DFT results

formula  space group  case  method  result
Ge3Si3N8  Pm, #6  biaxially strained by +0.8% in the (010) plane  DFT (PBEsol)  energy relative to the unstrained cell 2.035 meV/atom; mean in-plane stress, positive in tension 3.745 GPa
TaNi  P4/nmm, #129  at 7.5 GPa  DFT (PBEsol)  density of states within about 0.2 eV of the Fermi level 0.542 states/eV per atom; mean Fermi velocity 4.539 10⁵ m/s